Simulation summary

Q: What does transition-state theory on r²SCAN+rVV10 give for the reaction PhPO3H2 → C6H6O3P* + H* (by O-H scission, opening one of the surface's Si-O bonds; PhPO3H2 = phenylphosphonic acid) on methylated amorphous SiO2 (a model of SiOCH), with 2.8 Si-CH3 and 1.4 OH per nm² (1.45 nm² cell, gas at 10 Pa) (remark: this method missed its lab check on sticking probabilities; a lower path may exist; one patch of a glass that a learned potential made; the product can fall back, so it assumes a further step that takes 1 s; the slab may have a lower form; with estimated vibrations)?
A: The log10 of the net rate per site in s⁻¹ at 150 °C, ignoring competing reactions is -9.7, the log10 of the net rate per site in s⁻¹ at 250 °C, ignoring competing reactions is -10.0, the log10 of the net rate per site in s⁻¹ at 350 °C, ignoring competing reactions is -10.8 and the log10 of the net rate per site in s⁻¹ at 450 °C, ignoring competing reactions is -11.5.

Q: What does r²SCAN on HSE06 geometries give for a vacant In site (VIn) in InP (indium phosphide) (charge -2, spin 1/2, about C3v symmetry, nucleus: P with 4 In at 2.56 to 2.58 Å, 4.08 Å from the atom with the most spin, mean of 3 alike)?
A: The spin density integrated over the atom's Voronoi cell is 0.042 electrons.

Task: estimate the r²SCAN+rVV10//rev-vdW-DF2 result for cyclo[CH2CH2CHCHCH] adsorbed on Si-terminated IrSi(011) (axes b < a < c) (remark: the same calculation in rev-vdW-DF2 missed its lab check).
Answer: formation energy w.r.t. CH4(g) + H2(g) 4.00 eV

Task: estimate the RPBE//rev-vdW-DF2 result for CH3CH(CH3)NCCHNC(C)CH3* dissociation into CH3CH(CH3)NCCHN* and CH3CC* on the Al/Co-terminated CoAl(110) surface (remark: not checked against measurements).
Answer: reaction energy at infinite separation of the adsorbed species -0.12 eV

Task: estimate the r2SCAN meta-GGA result for N in an interstitial position (N_{i}) in Al3Ti (titanium trialuminide) in No. 139 (Al3Ti-type structure).
Answer: ΔV_rel, 256-site supercell 4.2 Å³, nearest defect atom–Al distance 1.97 Å and Bader net charge of the nitrogen atom forming the defect -2.49 e

Q: What does harmonic transition-state theory on RPBE//rev-vdW-DF2 give for TiHCl3* -> TiCl3* + H* on γ-TiAl(110) with Al termination (remark: may include the slab's own magnetism)?
A: The log10 of the reverse rate coefficient in s⁻¹ per surface site at 300 °C, for unit coverages of the reacting species is 8.0.

Q: What does transition-state theory on r²SCAN+rVV10 give for dichlorobis(cyclopentadienyl)hafnium adsorbed on a full inhibitor layer of (dimethylamino)trimethylsilane (bound by SiMe3(NMe2) + H* → SiC3H9* + C2H7N; 2.5 per nm²) on a-HfO2 with a surface OH coverage of 6.7 per nm² (simulation cell cross-section 1.19 nm²) (remark: not checked against measurements; one patch of a glass that a learned potential made; with estimated vibrations)?
A: The kB T² d ln k_des/dT for molecular desorption at 250 °C is 0.68 eV, the log10 of the frequency factor for molecular desorption in s⁻¹ at 250 °C is 17.6, the base-10 logarithm of the rate constant for desorption of the intact molecule in s⁻¹ at 150 °C is 9.6, the base-10 logarithm of the rate constant for desorption of the intact molecule in s⁻¹ at 250 °C is 11.1 and the base-10 logarithm of the rate constant for desorption of the intact molecule in s⁻¹ at 350 °C is 12.2.

Q: What does r²SCAN ΔSCF give for substitutional Te adjacent to substitutional C (TeSi–CSi) in Si (silicon) (charge 0, atom: C with 3 Si at 1.87 to 1.88 Å, part of the defect) (remark: such values missed their lab check; one k-point can split like atoms by about 0.3 eV)?
A: The C 1s BE shift referenced to the carbon-on-silicon defect with charge 0 is -1.93 eV, the C 1s BE shift due to initial-state effects, relative to the C-on-Si defect at q = 0 is -1.69 eV and the final-state contribution to the C 1s core-level shift relative to C on the Si site in charge state 0 is -0.24 eV.